First-principles data

Q: What does HSE06 give for In2GaPAs2 (space group Pm)?
A: The threshold energy for strong absorption (10 per micrometer) is 2.271 eV, the reflectivity R(λ = 589 nm) is 33.45 %, the 589 nm refractive index is 3.704, the Im(ñ) at 589 nm is 0.372, the 193 nm refractive index is 1.750 and the Im(ñ) at 193 nm is 2.707.

Task: estimate the PBEsol result for Ag2YGaGeO6 (space group C2) (lattice parameters set to Ag2InGaGeO6 values).
Answer: threshold energy for strong absorption (10 per micrometer) 3.753 eV, reflectivity R(λ = 589 nm) 15.15 %, 589 nm refractive index 2.274, Im(ñ) at 589 nm 0.009, 193 nm refractive index 1.850 and Im(ñ) at 193 nm 1.028

Q: What does BEEF-vdW give for Ag2Bi2ZrO4Se2 (space group I4/mmm)?
A: The threshold energy for strong absorption (10 per micrometer) is 1.519 eV, the reflectivity R(λ = 589 nm) is 34.50 %, the 589 nm refractive index is 3.702, the 193 nm refractive index is 1.680 and the Im(ñ) at 193 nm is 2.018.

Q: What does WC give for cinnabar cadmium telluride (shear strain of +3.6% between the [11-20] and [0001] directions)?
A: The threshold energy for strong absorption (10 per micrometer) is 2.047 eV, the reflectivity R(λ = 589 nm) is 44.35 %, the 589 nm refractive index is 4.900, the Im(ñ) at 589 nm is 0.643, the 193 nm refractive index is 1.083 and the Im(ñ) at 193 nm is 1.954.
Measurements on unstrained CdTe (F-43m) find a refractive index of 2.6 (at 10000 nm).

Task: estimate the rev-vdW-DF2 result for alpha-SnSe (space group Pnma).
Answer: threshold energy for strong absorption (10 per micrometer) 1.270 eV, reflectivity R(λ = 589 nm) 53.05 %, 589 nm refractive index 4.917, Im(ñ) at 589 nm 2.623, 193 nm refractive index 0.914 and Im(ñ) at 193 nm 1.840
Measurements on it find a refractive index of 3.8 (at 589 nm).

Task: estimate the r2SCAN result for antiperovskite Sr3SnO.
Answer: threshold energy for strong absorption (10 per micrometer) 1.035 eV, reflectivity R(λ = 589 nm) 33.87 %, 589 nm refractive index 3.240, Im(ñ) at 589 nm 1.273, 193 nm refractive index 1.016 and Im(ñ) at 193 nm 1.408

Task: estimate the HSEsol result for Ge2TeS3 (space group C2) (uniaxial strain ε = -1% along [010]).
Answer: threshold energy for strong absorption (10 per micrometer) 3.068 eV, reflectivity R(λ = 589 nm) 21.38 %, 589 nm refractive index 2.720, Im(ñ) at 589 nm 0.000, 193 nm refractive index 2.043 and Im(ñ) at 193 nm 1.889

Task: estimate the PBEsol result for ZnHfN2 (space group I41/amd).
Answer: threshold energy for strong absorption (10 per micrometer) 2.838 eV, reflectivity R(λ = 589 nm) 31.38 %, 589 nm refractive index 3.544, Im(ñ) at 589 nm 0.108, 193 nm refractive index 2.052 and Im(ñ) at 193 nm 1.340

Q: What does PBEsol give for silicon dioxide (space group Ama2)?
A: The threshold energy for strong absorption (10 per micrometer) is 7.693 eV, the reflectivity R(λ = 589 nm) is 4.198 %, the 589 nm refractive index is 1.515, the Im(ñ) at 589 nm is 0.000, the 193 nm refractive index is 1.695 and the Im(ñ) at 193 nm is 0.003.
Experimentally, SiO2 (α-cristobalite) has a refractive index of 1.484 (single value).

Q: What does PBE0 give for CuSiAsS (space group R3m)?
A: The threshold energy for strong absorption (10 per micrometer) is 2.870 eV, the reflectivity R(λ = 589 nm) is 26.89 %, the 589 nm refractive index is 3.153, the Im(ñ) at 589 nm is 0.059, the 193 nm refractive index is 2.215 and the Im(ñ) at 193 nm is 2.160.

Task: estimate the HSE06 result for Rb2Al2Se3S (space group Pm).
Answer: threshold energy for strong absorption (10 per micrometer) 4.853 eV, reflectivity R(λ = 589 nm) 11.38 %, 589 nm refractive index 2.018, Im(ñ) at 589 nm 0.000, 193 nm refractive index 2.610 and Im(ñ) at 193 nm 1.269

Q: What does MS0 give for PbSrSbBr (space group R3m)?
A: The threshold energy for strong absorption (10 per micrometer) is 1.748 eV, the reflectivity R(λ = 589 nm) is 33.90 %, the 589 nm refractive index is 3.623, the Im(ñ) at 589 nm is 0.744, the 193 nm refractive index is 0.858 and the Im(ñ) at 193 nm is 1.168.

Q: What does HSE06 give for YSeO3F (space group P-1)?
A: The threshold energy for strong absorption (10 per micrometer) is 5.979 eV, the reflectivity R(λ = 589 nm) is 7.809 %, the 589 nm refractive index is 1.776, the Im(ñ) at 589 nm is 0.000, the 193 nm refractive index is 2.263 and the Im(ñ) at 193 nm is 0.388.

Task: estimate the r2SCAN+rVV10 result for Zr2HfS2Se4 (space group P3m1) ((0001)-plane biaxial strain: +0.75%).
Answer: threshold energy for strong absorption (10 per micrometer) 1.702 eV, reflectivity R(λ = 589 nm) 41.80 %, 589 nm refractive index 3.988, Im(ñ) at 589 nm 1.590, 193 nm refractive index 1.814 and Im(ñ) at 193 nm 2.099

Q: What does vdW-DF2 give for Mg2SnSiN4 (space group I-42m) (+1% [001] uniaxial strain, lateral dimensions fixed)?
A: The threshold energy for strong absorption (10 per micrometer) is 3.433 eV, the reflectivity R(λ = 589 nm) is 18.75 %, the 589 nm refractive index is 2.525, the Im(ñ) at 589 nm is 0.073, the 193 nm refractive index is 2.362 and the Im(ñ) at 193 nm is 0.962.

Q: What does r2SCAN give for lithium gallium sulfide (space group I-42d)?
A: The threshold energy for strong absorption (10 per micrometer) is 4.234 eV, the reflectivity R(λ = 589 nm) is 15.87 %, the 589 nm refractive index is 2.324, the Im(ñ) at 589 nm is 0.000, the 193 nm refractive index is 2.603 and the Im(ñ) at 193 nm is 1.588.

Q: What does PBEsol give for NaBaAgHfS4 (space group P-42c)?
A: The threshold energy for strong absorption (10 per micrometer) is 2.590 eV, the reflectivity R(λ = 589 nm) is 23.62 %, the 589 nm refractive index is 2.886, the Im(ñ) at 589 nm is 0.111, the 193 nm refractive index is 1.877 and the Im(ñ) at 193 nm is 1.570.

Task: estimate the LDA result for Ti4Rh4Bi3As (space group P-43m).
Answer: threshold energy for strong absorption (10 per micrometer) 1.558 eV, reflectivity R(λ = 589 nm) 63.64 %, 589 nm refractive index 5.303, Im(ñ) at 589 nm 4.314, 193 nm refractive index 1.077 and Im(ñ) at 193 nm 2.040

Q: What does evGW0@PBEsol give for Au2CdSiSe4 (space group Pmn21)?
A: The threshold energy for strong absorption (10 per micrometer) is 2.830 eV, the reflectivity R(λ = 589 nm) is 26.99 %, the 589 nm refractive index is 3.157, the Im(ñ) at 589 nm is 0.125, the 193 nm refractive index is 1.985 and the Im(ñ) at 193 nm is 1.752.

Task: estimate the revTPSS result for Ag3TiF7 (space group R3m).
Answer: threshold energy for strong absorption (10 per micrometer) 2.457 eV, reflectivity R(λ = 589 nm) 15.36 %, 589 nm refractive index 2.273, Im(ñ) at 589 nm 0.169, 193 nm refractive index 1.942 and Im(ñ) at 193 nm 0.654

Task: estimate the r2SCAN result for Y2TaNbO8 (space group P2) (on the lattice of In2TaNbO8).
Answer: threshold energy for strong absorption (10 per micrometer) 4.746 eV, reflectivity R(λ = 589 nm) 14.14 %, 589 nm refractive index 2.206, Im(ñ) at 589 nm 0.000, 193 nm refractive index 2.551 and Im(ñ) at 193 nm 1.094

Task: estimate the B3PW91 result for La2Ti2O5Se2 (space group I4/mmm) (lattice parameters set to La2Hf2O5Se2 values).
Answer: threshold energy for strong absorption (10 per micrometer) 3.435 eV, reflectivity R(λ = 589 nm) 19.81 %, 589 nm refractive index 2.604, Im(ñ) at 589 nm 0.009, 193 nm refractive index 1.890 and Im(ñ) at 193 nm 1.407

Task: estimate the r2SCAN result for Lu2ScCuO6 (space group P-1).
Answer: threshold energy for strong absorption (10 per micrometer) 1.630 eV, reflectivity R(λ = 589 nm) 26.45 %, 589 nm refractive index 2.490, Im(ñ) at 589 nm 1.167, 193 nm refractive index 2.220 and Im(ñ) at 193 nm 0.651

Task: estimate the HSE06+D3 result for monosilane (space group C2/c).
Answer: threshold energy for strong absorption (10 per micrometer) 8.204 eV, reflectivity R(λ = 589 nm) 4.217 %, 589 nm refractive index 1.517, Im(ñ) at 589 nm 0.000, 193 nm refractive index 1.763 and Im(ñ) at 193 nm 0.000